DFT results

HCOOH on the rutile SnO₂(110) facet, hydroxylated with 4.7 terminal and 4.7 bridging OH per nm², coverage 0.78 per nm², intact; r2SCAN+rVV10 (remark: not checked against measurements; depends on the slab's thickness); binding energy to the surface (negative if bound) -0.77 eV
the first transition state in the aqueous cleavage of the Si-O bond of SiF3-OSn(OH)3 (a cluster model of a silicate of Sn) by HF, 3 further explicit waters, etchant at 1 mol/L, associative path; at this point: Si-F forms and H transfer; B3LYP-D4/C-PCM; interatomic distance r(Si-O) for the bond to the departing group 1.583 Å; absolute value of the imaginary frequency 172 1/cm; forming Si–F bond distance 2.285 Å; angle between the incoming and leaving groups at the reaction center 85 degrees
the aqueous cleavage of the Si-H bond of SiH2(CH3)-H (a cluster model of hydrogen-rich SiC or SiCO) by HF2⁻, 3 further explicit waters, etchant at 1 mol/L, an alternative to the lowest path found, direct path with no adduct; PBE0-D3(BJ)/SMD//B3LYP-D4 (remark: this method missed its lab check); maximum Gibbs energy rise from the reactants or any minimum to a later transition state at 25 °C 89.6 kJ mol⁻¹
amorphous HfO₂/amorphous InGaZn₄O₇ heterostructure, O atom (bonded to 1 H at 0.97 Å and 2 Hf at 2.24 to 2.31 Å; bonded to the added H; 0.3 Å into the amorphous HfO2 from the interface) at an O vacancy with added 2 H (charge +4; 0.5 Å into the amorphous InGaZn4O7 from the interface) in a stack; HSE06 (remark: one small model of the interface; includes a wider rearrangement of the stack; an unsure alignment; atoms move off their sites; the passivant doesn't stay bonded at the defect; the defect has rebonded away from its first site); ground-state IAO charge of O -0.84 e
V_OH defect (one H inside an O vacancy) in a-In-Ga-Sn-O with In:Ga:Sn = 1:1:1, Fermi level at the conduction band minimum, against ½O2 and ½H2; HSE06 (remark: a learned potential made the glass; not checked against measurements; some of its traps are shallow in r2SCAN, and may ionise in a larger cell; at some sites another trap is over 1 eV lower); root-mean-square deviation of the formation energy from its site average, charge -1 0.55 eV
a Si dangling bond (backed by two Si and one O) near the interface of SiO2 on Si(001), 1.2 Å into the Si from interface 1, total charge +1, reaction: Si-H + H in a bond of the channel → bare Si + H2; HISS + transition-state theory with a kT/h prefactor (remark: one path at one site in one model; the same calculation in HSE06 missed its lab check); log10 of the backward rate constant in s⁻¹, including ZPE correction, at 125 °C 2.3; log10 of the backward rate constant in s⁻¹, including ZPE correction, at 400 °C 6.9
unmodified MgO (100) surface, ordered monolayer of the sulfonic acid C6H6O3S (R-SO3H → RSO3* + H*, R = phenyl, H* on a surface anion); optB88-vdW on rev-vdW-DF2 geometries (remark: this kind of calculation missed its lab check); most stable coverage by energy per molecule (among 3.25, 3.79 and 4.55) 3.79 molecules/nm²
elementary step Co(CH₂CHCH₂)(CO)₃* → Co(CH₂CHCH)(CO)₃* + H* on CoSi(100) (Co/Si termination) precovered with 15.4 H nm⁻², 1.56 nm² cell; harmonic transition-state theory on rev-vdW-DF2 (remark: this method missed its lab check on clean surfaces' barriers; may be too fast, as any rise to the separated fragments isn't counted); log10 of the reactive sticking coefficient at 300 °C, neglecting site blocking by the layer -4.9